Simulation summary

orthorhombic RbAuO2 (space group Cmcm)
functional: HSE06
calculated Eg: 3.29 eV

tetragonal Sc5MgGa4 (space group P4/mmm)
functional: r2SCAN
incompressibility: 74 GPa

orthorhombic NbNiZn (space group Pmma)
functional: r2SCAN
wavelength of the reflectance dip: 520 nm
R at the reflectance dip: 58 %

KYW2O8 (space group C2/c)
functional: r2SCAN
elastic constant C44: 60.5 GPa
elastic constant C55: 57.8 GPa
elastic constant C66: 37.2 GPa
elastic constant C15: -2.4 GPa
elastic constant C25: 10.5 GPa
elastic constant C35: 21.7 GPa

C14H8AsF8N3S (space group C2/c)
functional: r2SCAN+rVV10
formation energy: -0.55 eV atom⁻¹

orthorhombic Ag2Zn7 (space group Cmcm)
functional: r2SCAN
optical dielectric constant (real part, 633 nm): -10
imaginary part of the relative permittivity at 633 nm: 34

monoclinic ZrV2Pd8 (space group C2/m)
functional: r2SCAN
minimum vanadium–palladium bond distance d_min: 2.66 Å
minimum zirconium–palladium bond distance d_min: 2.77 Å

hexagonal Ti6BTe2 (space group P-62m)
functional: r2SCAN
ħω_p (intraband, unscreened): 1.90 eV
position of the lowest plasmon resonance: 18.88 eV
plasmonic FOM (−Re ε/Im ε) at 633 nm: 0.06
total solar absorptance of an opaque surface: 44 %
light transmittance τv of a 10 nm layer: 25 %
width of the energy range where the principal components of Re ε differ in sign: 0.00 eV

tetragonal CaPt2Au4 (space group I4/mmm)
functional: r2SCAN
formation energy: -0.41 eV atom⁻¹

Sr8Fe8O23 (space group I4/mmm)
functional: r2SCAN+U
remark: metallic, and in good metals electrons carry most of the heat
Pugh's ratio B/G: 1.78
longitudinal wave speed cL: 7.08 km/s
transverse sound velocity: 4.01 km/s
average sound velocity: 4.46 km/s
Debye temperature θD: 584 K
κph,min: 1.6 W/(m·K)

monoclinic C15H12ClN3O4 (space group Cc)
functional: r2SCAN+rVV10
minimum carbon–chlorine bond distance d_min: 1.73 Å

rhombohedral CsTlCl2 (space group R-3m)
functional: HSE06
calculated Eg: 4.43 eV

trigonal Bi3OBr7 (space group P3m1)
functional: r2SCAN+rVV10
minimum bismuth–oxygen bond distance d_min: 2.25 Å
minimum bismuth–bromine bond distance d_min: 2.87 Å

VRh (space group Cmmm)
functional: r2SCAN+SOC
Rh orbital magnetic moment (spin quantization axis along a): 0.002 μ_B
Rh orbital magnetic moment (spin quantization axis along c): 0.007 μ_B

monoclinic Ba2VCl6 (space group P21/c)
functional: HSE06
calculated Eg: 4.39 eV

hexagonal Mg15Sn (space group P-6m2)
functional: r2SCAN
reflectance at 450 nm: 89 %
reflectance at 550 nm: 89 %
reflectance at 633 nm: 88 %
reflectance at 650 nm: 88 %

trigonal CsNa(NH2)2 (space group P3221)
functional: r2SCAN
conduction-band effective mass: 0.44 m0

cubic Sm3Cu3Sb4 (space group I-43d)
functional: r2SCAN
energy separation between the two highest valence bands: 0.00 eV

monoclinic Zr3PtGa3 (space group C2/m)
functional: r2SCAN
mean ε2 over 800–2500 nm (interband only, no Drude term): 38

2H-niobium diselenide
functional: r2SCAN+rVV10
optical dielectric constant (real part, 633 nm): 10
imaginary part of the relative permittivity at 633 nm: 5.5

tetragonal Rh2PdAl3 (space group P4/mmm)
functional: r2SCAN
formation energy: -1.06 eV atom⁻¹

monoclinic KTlGeTe2S (space group C2/m)
functional: r2SCAN+rVV10
minimum germanium–sulfur bond distance d_min: 2.29 Å
minimum germanium–tellurium bond distance d_min: 2.53 Å
minimum thallium–tellurium bond distance d_min: 3.22 Å
minimum potassium–sulfur bond distance d_min: 3.42 Å

monoclinic SrCoPuO5 (space group C2/c)
functional: r2SCAN+U
Bader partial charge averaged over Sr sites: 1.66 e
Bader partial charge averaged over Co sites: 1.39 e
Bader partial charge averaged over Pu sites: 2.68 e
Bader partial charge averaged over O sites: -1.15 e

monoclinic K2ScNp3O12 (space group C2/m)
functional: r2SCAN+U
calculated Eg: 1.53 eV

rhombohedral K5HF4 (space group R-3m)
functional: r2SCAN
K 3p PDOS per atom integrated over occupied states: 6.0
centre of gravity of the occupied K 3p states with respect to the top of the valence band: -12.71 eV
H 1s PDOS per atom integrated over occupied states: 1.6
centre of gravity of the occupied H 1s states with respect to the top of the valence band: -0.29 eV
F 2p PDOS per atom integrated over occupied states: 5.8
centre of gravity of the occupied F 2p states with respect to the top of the valence band: -3.30 eV

tetragonal HfTa4Ir5 (space group P4/mmm)
functional: r2SCAN
electronic density of states at the Fermi level N(EF): 0.71 per eV per atom

triclinic nickel hydrazinium sulfate (space group P-1)
functional: r2SCAN+U+rVV10
modulus of rigidity (G): 20.6 GPa
Young modulus: 54.7 GPa
Poisson's ratio: 0.33
mass density: 2.54 g/cm³
incompressibility K: 49.4 GPa
AU: 3.2

tetragonal Sc4ZrIn5 (space group P4/mmm)
functional: r2SCAN
volume-normalised absorption cross-section of a small spherical particle in water over 400–700 nm: 14 μm²/μm³
volume-normalised absorption cross-section of a small spherical particle in water over 700–1350 nm: 7.4 μm²/μm³

orthorhombic YMn2Se4 (space group Cmcm)
functional: r2SCAN
electronic density of states at the Fermi level N(EF): 0.29 per eV per atom

monoclinic SrAgSnTe3 (space group P21/m)
functional: r2SCAN+rVV10
volume per atom: 31.0 A^3/atom

orthorhombic Cs3PdO2 (space group Pnnm)
functional: r2SCAN+rVV10
net magnetic moment μ: 0.00 μB/atom

monoclinic Rb2Pd3P2 (space group C2)
functional: r2SCAN+rVV10
Im ε_inter at ħω = 0.5 eV: 20
Im ε_inter at ħω = 0.75 eV: 17
Im ε_inter at ħω = 1 eV: 11
Im ε_inter at ħω = 1.25 eV: 9.0
Im ε_inter at ħω = 1.5 eV: 6.3
Im ε_inter at ħω = 2 eV: 7.7